{"compound": "Zr5MnSb3 (zirconium manganese antimonide)", "space_group": "P63/mcm", "system": "zirconium-site tungsten (8-fold site), 1 out of 20", "method": "GGA-PBEsol", "energy of substitution [eV]": 2.46}
{"compound": "NbNi9Si2 (niobium nickel silicide)", "space_group": "P4/mmm", "system": "nickel-site silver (site 1 of 4), 1 out of 36", "method": "PET-OMat-S (machine-learned potential)", "energy of substitution [eV]": 2.17}
{"compound": "Sc4IrPt2Zn", "space_group": "R-3m", "system": "Mg substituting for Sc (8-fold site), 1 in 16", "method": "optPBE-vdW", "energy of substitution [eV]": 0.53}
{"compound": "Hf4Co7Ge6", "space_group": "Im-3m", "system": "La substituting for Hf, 1 in 8", "method": "optB88-vdW", "remark": "doubtful: it includes the strain energy of another functional's geometry", "energy of substitution [eV]": 1.23}
{"compound": "Ti2CSb", "space_group": "R-3m", "system": "N substituting for C, 1 in 7", "method": "PET-OMAD-S (machine-learned potential)", "energy of substitution [eV]": -1.72}
{"compound": "Tl3PO4", "space_group": "P63", "system": "Si substituting for P, 1 in 4", "method": "r2SCAN meta-GGA", "energy of substitution [eV]": 1.05}
{"compound": "BaPtGe3 (barium platinum germanide)", "space_group": "I4mm", "system": "platinum-site copper, 1 out of 5", "method": "PET-OMat-S (machine-learned potential)", "energy of substitution [eV]": 1.49}
{"compound": "ScGe2TaO8", "space_group": "I-4", "system": "tantalum-site niobium, 1 out of 4", "method": "SOGGA", "remark": "doubtful: it includes the strain energy of another functional's geometry", "energy of substitution [eV]": 0.62}
{"compound": "Au3NbTe4 (gold niobium telluride)", "space_group": "P-43m", "system": "tellurium-site selenium, 1 out of 16", "method": "r2SCAN-L", "remark": "doubtful: it includes the strain energy of another functional's geometry", "energy of substitution [eV]": -0.19}
{"compound": "Cd5ZnSe5Te", "space_group": "Pmm2", "system": "cadmium-site gallium (site 5 of 5), 1 out of 10", "method": "r2SCAN meta-GGA", "energy of substitution [eV]": 1.09}
{"compound": "MgCdZn2S4 (magnesium cadmium zinc sulfide)", "space_group": "I-42m", "system": "zinc-site mercury, 1 out of 8", "method": "MACE-MPA-0 (machine-learned potential)", "energy of substitution [eV]": 1.41}
{"compound": "MgLaPdSi2", "space_group": "I-4m2", "system": "As substituting for Si, 1 in 10", "method": "HSE06 hybrid DFT", "energy of substitution [eV]": -0.70}
{"compound": "Mn-Cu-Ga compound MnCu6Ga", "space_group": "Amm2", "system": "copper-site gold (site 2 of 4), 1 out of 24", "method": "GGA-PBEsol", "energy of substitution [eV]": -0.06}
{"compound": "TaMo3S7Se", "space_group": "P3m1", "system": "As substituting for S (site 3 of 7), 1 in 28", "method": "MACE-MPA-0 (machine-learned potential)", "remark": "doubtful: it includes the strain energy of another functional's geometry", "energy of substitution [eV]": 1.36}
{"compound": "Ca3Pt6PdB2 (calcium platinum palladium boride)", "space_group": "C2/m", "system": "platinum-site gold, 1 out of 18", "method": "optB88-vdW", "remark": "doubtful: it includes the strain energy of another functional's geometry", "energy of substitution [eV]": 0.88}
{"compound": "antiferrodistortive strontium titanium trioxide", "system": "strontium-site molybdenum, 1 out of 8", "method": "r2SCAN meta-GGA", "energy of substitution [eV]": 7.87}
{"compound": "copper tetraiodomercurate (Cu2HgI4)", "space_group": "P-42m", "system": "mercury-site indium, 1 out of 4", "method": "HSE06 hybrid DFT", "remark": "doubtful: it includes the strain energy of another functional's geometry", "energy of substitution [eV]": 0.23}
{"compound": "Mo-Al compound MoAl12", "space_group": "Im-3", "system": "aluminum-site beryllium, 1 out of 48", "method": "HSE06 hybrid DFT", "remark": "doubtful", "energy of substitution [eV]": 0.87}
{"compound": "Ti-Rh compound Ti2Rh", "space_group": "I4/mmm", "system": "rhodium-site hafnium, 1 out of 9", "method": "HSE06 hybrid DFT", "energy of substitution [eV]": 4.15}
{"compound": "Ti-Cu-Zn-Al compound TiCu4ZnAl2", "space_group": "P4/mmm", "system": "zinc-site lithium, 1 out of 4", "method": "PET-OMat-S (machine-learned potential)", "energy of substitution [eV]": -0.41}
{"compound": "Sc5P4O", "space_group": "I4", "system": "scandium-site lanthanum (13-fold site), 1 out of 15", "method": "vdW-DF", "remark": "doubtful: it includes the strain energy of another functional's geometry", "energy of substitution [eV]": 0.64}
{"compound": "W-Rh-Pt-Ni compound WRhPtNi", "space_group": "I-4m2", "system": "platinum-site copper, 1 out of 8", "method": "r2SCAN meta-GGA", "energy of substitution [eV]": 1.11}
{"compound": "SnGe5Si8", "space_group": "Imm2", "system": "germanium-site carbon (site 3 of 5), 1 out of 10", "method": "DFT-LDA", "remark": "doubtful: it includes the strain energy of another functional's geometry", "energy of substitution [eV]": 1.79}
{"compound": "Mo-Pd compound MoPd7", "space_group": "Fmmm", "system": "palladium-site copper (next to 2 Mo and 10 Pd), 1 out of 28", "method": "r2SCAN meta-GGA", "energy of substitution [eV]": 0.24}
{"compound": "Ta3B2 (tantalum boride)", "space_group": "P4/mbm", "system": "tantalum-site zirconium (12-fold site), 1 out of 24", "method": "GGA-PBEsol", "energy of substitution [eV]": 0.95}
{"compound": "Hf3ZrSe3Te5", "space_group": "P3m1", "system": "tellurium-site bismuth (site 1 of 5), 1 out of 20", "method": "PET-MAD-S 1.6 (machine-learned potential)", "remark": "doubtful: it includes the strain energy of another functional's geometry", "energy of substitution [eV]": 1.79}
{"compound": "infinite-layer CaCuO2", "system": "copper-site cadmium, 1 out of 8", "method": "r2SCAN+SOC", "energy of substitution [eV]": 0.42}
{"compound": "Ti2NbMn3", "space_group": "P4/mmm", "system": "V substituting for Ti, 1 in 8", "method": "GGA-PBEsol", "energy of substitution [eV]": 0.01}
{"compound": "BaPdCl4 (barium palladium chloride)", "space_group": "Pbcn", "system": "palladium-site antimony, 1 out of 4", "method": "rVV10", "remark": "doubtful: it includes the strain energy of another functional's geometry", "energy of substitution [eV]": -0.30}
{"compound": "Ti2Pt3S5Se5", "space_group": "P1", "system": "titanium-site tantalum (next to 3 S and 3 Se), 1 out of 4", "method": "HSE06+D3(BJ)", "remark": "doubtful: it includes the strain energy of another functional's geometry", "energy of substitution [eV]": 1.28}
{"compound": "Hf2PdGe2 (hafnium palladium germanide)", "space_group": "P4/mbm", "system": "germanium-site aluminum, 1 out of 12", "method": "r2SCAN meta-GGA", "energy of substitution [eV]": 0.08}
{"compound": "lanthanum yttriate (LaYO3)", "space_group": "P-6m2", "system": "oxygen-site arsenic, 1 out of 18", "method": "r2SCAN+D3(BJ)", "energy of substitution [eV]": 7.21}